CaLaPt₂Ni₆B₂ (space group P6/mmm) by PET-OMat-S (machine-learned potential) → elastic stiffness coefficient c44 55.58 GPa, ν (Hill average) 0.323, speed of sound (longitudinal, polycrystalline) 4.893 km/s, speed of sound (shear waves, polycrystal) 2.501 km/s, Debye characteristic temperature from elastic data 348.6 K
Ba₇FeBi₂O₂ (space group I4/mmm) by MACE-MPA-0 (machine-learned potential) → elastic stiffness coefficient c44 9.79 GPa, ν (Hill average) 0.276, speed of sound (longitudinal, polycrystalline) 2.694 km/s, speed of sound (shear waves, polycrystal) 1.499 km/s, Debye characteristic temperature from elastic data 149.8 K
Ir₂Ni₃ (space group I4/mmm) by PET-OMat-S (machine-learned potential) → elastic stiffness coefficient c44 159.8 GPa, ν (Hill average) 0.300, speed of sound (longitudinal, polycrystalline) 5.074 km/s, speed of sound (shear waves, polycrystal) 2.710 km/s, Debye characteristic temperature from elastic data 389.6 K
MgNbCu₂ (space group Fm-3m) by HSE06 → elastic stiffness coefficient c44 86.88 GPa, ν (Hill average) 0.294, speed of sound (longitudinal, polycrystalline) 5.502 km/s, speed of sound (shear waves, polycrystal) 2.970 km/s, Debye characteristic temperature from elastic data 400.9 K
Cu₄Sn (space group R-3m) by PET-OMat-S (machine-learned potential) → elastic stiffness coefficient c44 15.67 GPa, ν (Hill average) 0.455, speed of sound (longitudinal, polycrystalline) 3.563 km/s, speed of sound (shear waves, polycrystal) 1.021 km/s, Debye characteristic temperature from elastic data 140.6 K
Pt₂Ag₃ (space group R-3m) by EAM (force field) → elastic stiffness coefficient c44 36.58 GPa, ν (Hill average) 0.359, speed of sound (longitudinal, polycrystalline) 3.845 km/s, speed of sound (shear waves, polycrystal) 1.801 km/s, Debye characteristic temperature from elastic data 241.4 K
CrFe₃ (space group P6₃/mmc) by MACE-MPA-0 (machine-learned potential) → elastic stiffness coefficient c44 32.27 GPa, ν (Hill average) 0.259, speed of sound (longitudinal, polycrystalline) 4.474 km/s, speed of sound (shear waves, polycrystal) 2.552 km/s, Debye characteristic temperature from elastic data 381.3 K
PtCu₆ (space group R-3) by GFN1-xTB (tight binding) → elastic stiffness coefficient c44 15.96 GPa, ν (Hill average) 0.394, speed of sound (longitudinal, polycrystalline) 3.431 km/s, speed of sound (shear waves, polycrystal) 1.434 km/s, Debye characteristic temperature from elastic data 199.0 K
PdAu3Ga6 (space group P3m1) by MACE-MPA-0 (machine-learned potential) → elastic stiffness coefficient c44 20.75 GPa, ν (Hill average) 0.431
CuMg₂GaTe₄ (space group I-42m) by MACE-MPA-0 (machine-learned potential) → elastic stiffness coefficient c44 21.45 GPa, ν (Hill average) 0.329, speed of sound (longitudinal, polycrystalline) 3.696 km/s, speed of sound (shear waves, polycrystal) 1.866 km/s, Debye characteristic temperature from elastic data 197.2 K
Ta₃Nb₄Ir₆ (space group R-3m) by PET-OMat-S (machine-learned potential) → elastic stiffness coefficient c44 89.78 GPa, ν (Hill average) 0.295, speed of sound (longitudinal, polycrystalline) 5.060 km/s, speed of sound (shear waves, polycrystal) 2.727 km/s, Debye characteristic temperature from elastic data 354.6 K
ScZr₄TiGe₄ (space group P4/m) by SevenNet-l3i5 (machine-learned potential) → elastic stiffness coefficient c44 51.54 GPa, ν (Hill average) 0.333, speed of sound (longitudinal, polycrystalline) 5.352 km/s, speed of sound (shear waves, polycrystal) 2.680 km/s, Debye characteristic temperature from elastic data 333.6 K
NbCo₄Al₃ (space group P4/mmm) by MACE-MPA-0 (machine-learned potential) → elastic stiffness coefficient c44 108.0 GPa, ν (Hill average) 0.280, speed of sound (longitudinal, polycrystalline) 6.802 km/s, speed of sound (shear waves, polycrystal) 3.758 km/s, Debye characteristic temperature from elastic data 539.4 K
Mo₂Co₄PtGeSi₄ (space group I4mm) by MACE-MPA-0 (machine-learned potential) → elastic stiffness coefficient c44 91.39 GPa, ν (Hill average) 0.379, speed of sound (longitudinal, polycrystalline) 5.999 km/s, speed of sound (shear waves, polycrystal) 2.650 km/s, Debye characteristic temperature from elastic data 386.8 K
FeRh2Ga3 (space group P4/mmm) by PET-OMat-S (machine-learned potential) → elastic stiffness coefficient c44 76.79 GPa, ν (Hill average) 0.308, speed of sound (longitudinal, polycrystalline) 5.360 km/s, speed of sound (shear waves, polycrystal) 2.825 km/s, Debye characteristic temperature from elastic data 396.8 K
Sc₂CS (space group P-4m2) by PET-OMat-S (machine-learned potential) → elastic stiffness coefficient c44 33.56 GPa, ν (Hill average) 0.352, speed of sound (longitudinal, polycrystalline) 6.666 km/s, speed of sound (shear waves, polycrystal) 3.187 km/s, Debye characteristic temperature from elastic data 393.7 K
B2 VRu, initially P4/mmm by LDA → elastic stiffness coefficient c44 109.2 GPa, relative energy E_rel vs. the CsCl-type polymorph 0.00 meV atom⁻¹, ν (Hill average) 0.370, speed of sound (longitudinal, polycrystalline) 6.349 km/s, speed of sound (shear waves, polycrystal) 2.887 km/s, Debye characteristic temperature from elastic data 413.8 K
La₄TiTeSe₂ (space group I4/mmm) by SevenNet-0 (machine-learned potential) → elastic stiffness coefficient c44 3.85 GPa, ν (Hill average) 0.371
MnSiN₂ (space group P6₃/mmc) by HISS (remark: not the ground state) → elastic stiffness coefficient c44 185.6 GPa, maximum spin magnetic moment on a single atom 2.884 Bohr magnetons, ν (Hill average) 0.201, speed of sound (longitudinal, polycrystalline) 10.16 km/s, speed of sound (shear waves, polycrystal) 6.214 km/s, Debye characteristic temperature from elastic data 953.3 K
MgMoN2 (space group R-3m) by SevenNet-0 (machine-learned potential) → elastic stiffness coefficient c44 103.0 GPa, ν (Hill average) 0.368, speed of sound (longitudinal, polycrystalline) 8.445 km/s, speed of sound (shear waves, polycrystal) 3.855 km/s, Debye characteristic temperature from elastic data 601.9 K
NbPt2Al3 (space group P4/mmm) by PET-OMat-S (machine-learned potential) → elastic stiffness coefficient c44 79.52 GPa, ν (Hill average) 0.372, speed of sound (longitudinal, polycrystalline) 4.723 km/s, speed of sound (shear waves, polycrystal) 2.132 km/s, Debye characteristic temperature from elastic data 287.6 K
HfPd₄Sn₃ (space group R-3m) by PET-OMAD-S (machine-learned potential) → elastic stiffness coefficient c44 13.43 GPa, ν (Hill average) 0.407, speed of sound (longitudinal, polycrystalline) 3.414 km/s, speed of sound (shear waves, polycrystal) 1.353 km/s, Debye characteristic temperature from elastic data 174.3 K
ordered Cs₂KSb₀.₅P₀.₅ (space group P-6m2) by PET-MAD-S 1.6 (machine-learned potential) → elastic stiffness coefficient c44 6.42 GPa, ν (Hill average) 0.278, speed of sound (longitudinal, polycrystalline) 2.430 km/s, speed of sound (shear waves, polycrystal) 1.348 km/s, Debye characteristic temperature from elastic data 124.2 K
FeCoSi (space group P3m1) by PET-OMat-S (machine-learned potential) → elastic stiffness coefficient c44 66.37 GPa, ν (Hill average) 0.328, speed of sound (longitudinal, polycrystalline) 6.475 km/s, speed of sound (shear waves, polycrystal) 3.279 km/s, Debye characteristic temperature from elastic data 493.0 K